{"compound": "Cu2ZnSiTe2S2", "space_group": "No. 5", "system": "(101) facet", "method": "DFT (r2SCAN)", "surface energy [J/m²]": 0.42}